According to r²SCAN, an In atom (bonded to 6 O; 2.95 Å from the defect) at interstitial H (charge -1; as a hydroxyl; nearest metals In at 2.6 Å, In at 2.6 Å, Ga at 2.6 Å, In at 3.0 Å and In at 3.1 Å) in amorphous indium gallium zinc oxide with an atomic ratio of In:Ga:Zn = 2:1:1 (remark: such values missed their lab check, which had only other elements; a learned potential made the glass; it may ionize in a larger cell; metals trap two of the electrons, and in HSE06 such forms are almost never as stable as charge +1; includes a lasting rearrangement of the glass) has an indium-115 quadrupolar coupling C_Q of -189 MHz and an electric field gradient asymmetry parameter of 0.51.
According to HSE06 on r²SCAN geometries, an In atom (bonded to 5 O; to 6 O without the defect; 3.10 Å from the defect) at an O vacancy holding two H (charge 0; as two H on metals; the missing O was bonded to 4 In; nearest metals In at 2.1 Å, In at 2.2 Å, In at 2.6 Å, In at 2.6 Å and In at 3.3 Å) in amorphous indium gallium zinc oxide with an atomic ratio of In:Ga:Zn = 4:2:3 (remark: such values missed their lab check, which had only other elements; a learned potential made the glass) has an indium-115 quadrupolar coupling C_Q of -350 MHz.